Calculated properties

[DFT-HSE06] rutile tin dioxide, N-for-O substitution, charge +1, spin 1, about Cs symmetry, nucleus: Sn with 5 O at 1.97 to 2.07 Å and 1 N at 2.14 Å, 2.14 Å from the atom with the most spin (remark: this charge is never the stable one; the isotropic part lacks core polarization): a_iso(¹¹⁹Sn) = 207 MHz, anisotropic ¹¹⁹Sn hyperfine coupling constant b (A∥ = a + 2b) = 3.02 MHz